HSE06 gives orthorhombic In$_7$P$_3$As$_4$ (Imm2) a calculated max. energy gap near E$_F$ of 0.757 eV and a calculated E$_{gap}$ (HOMO-LUMO) of 0.757 eV.